At the HSE06@PBE level, rhombohedral PbCdSTe (11-20) [No. 160] (thickness t = 4.2 Å) shows an electron affinity χ of 3.18 eV.
According to DFT-PBE, the (10-10) surface of RhB [P63/mmc] (11.6 Å film) has an E_vac − EF of 4.42 eV.
According to PET-OMat-S (machine-learned potential), MgAl2N2 [R-3m] has an atomic volume of 11.4 Å^3/atom.
At the revPBE level, a neutral In interstitial in In2PAs [P-4m2] (32-atom cell, from the pure elements) (remark: doubtful: it includes the strain energy of another functional's geometry) shows a defect formation energy of 3.00 eV.
In the lab, SnS2 (P-3m1) shows an electron affinity of 4.16 eV (single crystal, 300 K, slight surface contamination, possible band bending, XPS and IPES). According to PBE0@PBE, a 2D form of 2H-SnS2 (layer number N = 1) has an electron affinity χ of 4.76 eV.
At the DFT-PBE level, the (010) surface of IrPtSi2 [P21/m] (3.5 Å film) shows a density of electronic states g(E) within roughly 0.2 eV on either side of the Fermi level of 0.523 states/eV per atom.
At the DFT (LDA) level, the (11-20) face of trigonal strontium bismuth oxide (SrBi2O6) [No. 162] (thickness t = 5.6 Å) shows an ionisation energy of 7.16 eV.
According to DFT-r2SCAN, a 2D form of aluminum indium gallium selenide (Al2In3GaSe6) has a mean distance to the closest neighbouring atom of 2.500 angstrom, a z_max − z_min of the atomic positions of 5.155 angstrom, a cell length a of 3.876 angstrom, a unit cell dimension b of 20.24 angstrom, a mean bond length at the In site for 4-fold coordination of 2.663 angstrom and a mean bond length at the Al site for 4-fold coordination of 2.493 angstrom.
At the DFT-r2SCAN level, C49 ZrSi2 (001) (thickness t = 7.4 Å) (remark: doubtful: it includes the strain energy of another functional's geometry) shows a surface energy of 1.57 J m-2.
According to DFT-r2SCAN, AuInSn [C2/m] has a density of electronic states g(E) within roughly 0.2 eV on either side of the Fermi level of 0.360 states/eV per atom.
According to GFN1-xTB (tight binding), a Bi_Nb center in a sheet of NbSSe (with 14.3% bismuth) has a density of electronic states g(E) within roughly 0.4 eV on either side of the Fermi level of 0.831 states/eV per atom.
According to PET-OMat-S (machine-learned potential), orthorhombic intermetallic RuCoPt3Al5 [No. 38] has a Hill shear modulus of 59.86 GPa, a modulus of elasticity (Hill average) of 161.8 GPa, a Γ-point frequency of the computational cell's topmost phonon branch of 352.3 cm^-1, a Hill-averaged Poisson ratio of 0.352, a polycrystalline longitudinal sound velocity of 4.979 km s⁻¹ and a transverse sound velocity vt of the polycrystalline aggregate of 2.381 km s⁻¹.